Simulation summary

We ran optB88-vdW//rev-vdW-DF2 on the reaction Al(N(CH3)2)2(Cp)* → Al(N(CH3)2)2* + (Cp)* on Al/Cu-terminated η2-CuAl(001) (axes b < c < a) (remark: the same calculation in rev-vdW-DF2 missed its lab check; an adsorbate's ring lies on the surface, and has nearly left its metal; the barrier may be too low, as DFT didn't follow the whole path) and found that its intrinsic activation energy of the surface step, from the adsorbed reactant is 0.85 eV.
We ran RPBE//rev-vdW-DF2 on the reaction Al(dmap)Cl* → Al(dmap)* + Cl* on Al-terminated Ni2Al3(10-11) (dmap: 1-dimethylamino-2-propoxide) (remark: an earlier saddle may be higher) and found that its intrinsic activation energy of the surface step, from the adsorbed reactant is 0.45 eV.
We ran r2SCAN+rVV10//rev-vdW-DF2 on the reaction Ir(CH2CHCH)* → Ir* + CH2CHCH* on Ir(100) (remark: the same calculation in rev-vdW-DF2 missed its lab check) and found that its intrinsic activation energy of the surface step, from the adsorbed reactant is 0.61 eV.
When the bond-breaking step that turns adsorbed CNH₂ into adsorbed CNH plus hydrogen adatom on Al/Ru-terminated RuAl(110) is calculated with rev-vdW-DF2 (remark: this method missed its lab check), the intrinsic activation energy of the surface step, from the adsorbed reactant is 1.33 eV.
We ran optB88-vdW//rev-vdW-DF2 on the reaction Cu(hfac)(cod)* → Cu(cyclo[CCH2CH2CHCHCH2CH2CH])(hfac)* + H* on Al/Cu-terminated θ-CuAl2(101) (cod: 1,5-cyclooctadiene, hfac: hexafluoroacetylacetonate) (remark: the same calculation in rev-vdW-DF2 missed its lab check; the surface itself rearranges; it probably has a faster way to split) and found that its intrinsic activation energy of the surface step, from the adsorbed reactant is 1.53 eV and its transition-state energy relative to the gas-phase reactant is -1.16 eV.
We ran optB88-vdW//rev-vdW-DF2 on the reaction CH₃CH₂OH* → CH₃CH₂O* + H* on Ru(0001) precovered with 1.3 DMBD per nm² (1.59 nm² cell, dmbd: 2,3-dimethylbutadiene) (remark: the same calculation in rev-vdW-DF2 missed its lab check on clean surfaces' barriers) and found that its intrinsic activation energy of the surface step, from the adsorbed reactant is 0.73 eV and its ETS − E(separately adsorbed products) is 1.31 eV.
We ran r2SCAN+rVV10//rev-vdW-DF2 on dissociation of adsorbed CHOH into COH* and H* on Al-terminated ZrAl₃(110) (D0₂₃ structure) (remark: the same calculation in rev-vdW-DF2 missed its lab check) and found that its intrinsic activation energy of the surface step, from the adsorbed reactant is 1.15 eV.
When CH₃CH₂OH(ads) → CH₂CH₂OH(ads) + H(ads) on Mo(110) at a CH₂CHCHCH₂ precoverage of 1.8 nm⁻² (simulation cell of 1.12 nm² in the surface plane) is calculated with optB88-vdW//rev-vdW-DF2 (remark: the same calculation in rev-vdW-DF2 missed its lab check on clean surfaces' barriers; the layer has a lower arrangement that the search missed), the intrinsic activation energy of the surface step, from the adsorbed reactant is 0.87 eV, the ETS − E(separately adsorbed products) is 1.27 eV and the change in apparent activation energy relative to the clean surface, both measured from the gas phase is 0.22 eV.
We ran rev-vdW-DF2 on the reaction AlH3(N(CH3)3)* → AlH2(N(CH3)3)* + H* on Al/Sc-terminated Al3Sc(111) precovered with 5.2 I per nm² (simulation cell of 1.16 nm² in the surface plane) (remark: this method missed its lab check on clean surfaces' barriers; the layer rearranges into a higher form than its reference, and a lower one may exist) and found that its intrinsic activation energy of the surface step, from the adsorbed reactant is 0.21 eV.
When the reaction C2H4* → CH2CH* + H* on Al-terminated NiAl(100) is calculated with rev-vdW-DF2 (remark: this method missed its lab check), the intrinsic activation energy of the surface step, from the adsorbed reactant is 1.31 eV and the transition-state energy relative to the gas-phase reactant is -0.49 eV.
We ran r2SCAN+rVV10//rev-vdW-DF2 on bond scission SiH₄* → SiH₃* + H* on Ru/Si-terminated CsCl-structure RuSi(110) bearing 3.1 coadsorbed PF₃ per nm² (simulation cell of 0.97 nm² in the surface plane) (remark: the same calculation in rev-vdW-DF2 missed its lab check on clean surfaces' barriers) and found that its intrinsic activation energy of the surface step, from the adsorbed reactant is 0.29 eV, its ETS − E(separately adsorbed products) is 0.52 eV, its transition-state energy relative to the gas-phase reactant is -1.09 eV and its change in apparent activation energy relative to the clean surface, both measured from the gas phase is 0.24 eV.
When the reaction SiH3N(CH3)2* → N(CH3)2* + SiH3* on Ni-terminated δ-Ni2Si(100) (axes b < a < c) precovered with 3.8 N(CH3)2 per nm² (simulation cell of 1.05 nm² in the surface plane) is calculated with RPBE//rev-vdW-DF2 (remark: the surface itself rearranges; the layer rearranges into a higher form than its reference, and a lower one may exist; the barrier may be too high, as the path starts above the reactants' lowest state; the reactant is unbound in this method, so this means little), the intrinsic activation energy of the surface step, from the adsorbed reactant is 2.22 eV.
We ran rev-vdW-DF2 on the reaction (Cp)* → cyclo[CCHCHCHCH]* + H* on Si-terminated MnP-type RhSi(011) (axes b < a < c) precovered with 12.6 Si per nm² (simulation cell of 1.58 nm² in the surface plane) (remark: this method missed its lab check on clean surfaces' barriers; the surface itself rearranges; the barrier may be too high, as the path starts above the reactants' lowest state; the search may have missed a lower arrangement of the layer) and found that its intrinsic activation energy of the surface step, from the adsorbed reactant is 1.25 eV and its ETS − E(separately adsorbed products) is 1.34 eV.
We ran RPBE//rev-vdW-DF2 on H loss from Co(CH₂CHCH₂)(CO)₃* to give Co(CH₂CHCH)(CO)₃* and H* on the Si-terminated (111) facet of CoSi₂ already carrying 6.1 Co adatoms per nm² (simulation cell of 1.49 nm² in the surface plane) (remark: a bond is so stretched that an adsorbate may be little more than its pieces; further bonds break past the saddle) and found that its intrinsic activation energy of the surface step, from the adsorbed reactant is 1.45 eV.
When CH₂CH* → CH₂C* + H* on Si-terminated HfSi(210) (b < c < a) is calculated with optB88-vdW//rev-vdW-DF2 (remark: the same calculation in rev-vdW-DF2 missed its lab check), the intrinsic activation energy of the surface step, from the adsorbed reactant is 0.86 eV.
We ran rev-vdW-DF2 on the bond-breaking step that turns adsorbed CH₃C(CH₂)CH₃ into adsorbed CH₃C(CH₂)CH₂ plus hydrogen adatom on Hf/N-terminated HfN(100) (remark: this method missed its lab check) and found that its intrinsic activation energy of the surface step, from the adsorbed reactant is 0.83 eV and its transition-state energy relative to the gas-phase reactant is -0.07 eV.